Computed values

reaction Rh(CH2CHCHCH2)(Cp)* + H* → Rh(CH2CHCHCH2)* + CpH* on Rh(100) / harmonic transition-state theory on r²SCAN+rVV10//rev-vdW-DF2 (remark: the same calculation in rev-vdW-DF2 missed its lab check on barriers; an adsorbate's ring lies on the surface, and has nearly left its metal; the saddle is only one stage's, and another may be higher; DFT didn't follow the whole path) / common logarithm of the rate constant of the forward reaction in s⁻¹ per site, at 200 °C and unit coverages 0.5 / common logarithm of the rate constant of the forward reaction in s⁻¹ per site, at 300 °C and unit coverages 2.6 / common logarithm of the rate constant of the forward reaction in s⁻¹ per site, at 400 °C and unit coverages 4.2
individual Sb atom on the (110) surface of W / r²SCAN+rVV10 / minimum adatom–W distance in the ground-state adsorption geometry 2.71 Å / adsorption height at the most stable site, measured from the clean surface's topmost atom 2.15 Å / net Bader charge at the lowest-energy adsorption site -0.35 e / unsigned Hirshfeld spin moment of the adatom in its ground-state adsorption site 0.00 μ_B
Re atom dissolved interstitially in amorphous Hf₄₁Si₁₁N₄₈, relaxed from the largest voids, site-averaged / r2SCAN (remark: not checked against measurements; a learned potential made the glass) / solution energy referenced to bulk Re 1.15 eV
alpha-quartz SiO2 (space group P3221), Ge on Si's site next to interstitial K, charge 0, spin 1/2, about C1 symmetry, nucleus: O with 1 Si at 1.59 Å and 1 Ge at 1.84 Å, 1.84 Å from the atom with the most spin / r²SCAN on HSE06 geometries (remark: this charge is never the stable one) / oxygen-17 quadrupole coupling constant (QCC) -4.12 MHz / spin-up minus spin-down electron count in the atom's Voronoi cell 0.172 electrons
amorphous InGaZnO₄ quenched at 3 K/ps, O atom (bonded to 2 In, 1 Ga and 1 Zn; to 2 In and 1 Ga without the defect; 2.63 Å from the defect) at an O vacancy holding two H (charge 0; as two H on metals; the missing O was bonded to 2 In and 2 Zn; nearest metals In at 2.0 Å, Zn at 2.0 Å, Zn at 2.2 Å, In at 2.7 Å and Ga at 3.3 Å) / HSE06 on r²SCAN geometries (remark: such values missed their lab check; a learned potential made the glass) / electric quadrupole coupling constant C_Q of the O-17 nucleus 3.63 MHz
Si/Ti-terminated C54-TiSi₂(131) surface with one top-plane Si atom replaced by Nb, axis convention a < b < c / r²SCAN+rVV10 on rescaled rev-vdW-DF2 geometries (remark: the same calculation in rev-vdW-DF2 missed its lab check on pure metals) / substitution energy E_sub (Nb on the Si site, elemental solid reference states) 1.45 eV / energy of the impurity at this site relative to the same kind of site 4.6 Å deep (negative means more stable here) -0.03 eV
3C-SiC(001)-2x1, H-covered except at the site, reaction C2H2(g) → C2H2* (addition to dangling bonds; one C atom bonds to the bare site) at a bare Si atom, H* on an Si next to the site, 1.52 nm² cell / HSE06-D3(BJ)//r²SCAN+rVV10 (remark: r2SCAN+rVV10 missed its lab check on barriers) / activation barrier from the adsorbed state 0.11 eV / TS energy vs. separated reactants -0.11 eV / reverse activation barrier Ea(rev) 1.13 eV / Ea,overall (largest energy increase from any state to a later one) 0.11 eV
ordered Hf₀.₅Zr₀.₅O₂ (space group Pc, No. 7), defect pair of Si on the Hf site and an O vacancy (Si(Hf)–V(O)), O site, 2 Hf + 1 Zr neighbours at a mean 2.11 Å, net moment 0 μB at charge +2 and 1 μB at charge +1 / HISS (remark: one charge is never the lowest (negative U); from an extrapolated curve; such barriers missed their lab check, and real ones can be far lower) / electron capture barrier Eb (classical, CCD, initial charge state q = +2) 0.03 eV
monoclinic ZrO2 (space group P21/c), As on O's site, on the 4e site with 3 Zr + 1 O neighbours at a mean 2.21 Å / HSE06 (remark: an unsure finite-size correction; the host's gap may be too narrow; not checked against measurements) / E(7+/5+) - E_VBM 1.20 eV / E_CBM - E(7+/5+) 4.08 eV
reaction CN* → C* + N* on Ir(211) precovered with 3.7 CHC per nm², slab cell with a surface area of 1.09 nm² / rev-vdW-DF2 (remark: this method missed its lab check on clean surfaces' barriers; the barrier may be far too high, as the path may not begin at the reactant's lowest pose; the layer rearranges into a higher form than its reference, and a lower one may exist; the search may have missed a lower arrangement of the layer) / activation barrier relative to the adsorbed reactant 2.06 eV / reverse activation energy relative to the separately adsorbed products 1.48 eV / transition-state energy relative to that on the clean surface, both referenced to the gas phase 1.38 eV
uncovered (110) face of molybdenum, band of the umbrella of CH3 bonded to N (2 modes per cell) at the reacting site before the step NMe2* → NMe* + CH3* (earlier: NMe2 is adsorbed alone), 1.1 nm² per periodic cell / r²SCAN+rVV10 (remark: such values missed their lab check in r2SCAN+rVV10) / ν̃_harm of the band's lowest-wavenumber component 1419 cm^-1 / harmonic wave number of the uppermost mode in the band 1448 cm^-1
individual Mg atom on the (111) surface of Pd / transition-state theory on r²SCAN+rVV10 with PBEsol's prefactor (remark: this method missed its lab check on barriers; the slab's magnetism may be an artefact; only a scale, as the barrier is under 3 kT) / rate constant k_hop(100 °C) per path, easiest direction 1.8e+11 s⁻¹ / rate constant k_hop(250 °C) per path, easiest direction 4e+11 s⁻¹ / rate constant k_hop(400 °C) per path, easiest direction 6.3e+11 s⁻¹